DFT results

Compound & Space group & Functional & Cell volume per atom [Å3/atom] \\
\hline
Ca-Ag-Ga compound CaAg2Ga3 & P6/mmm & LDA & 18.1 \\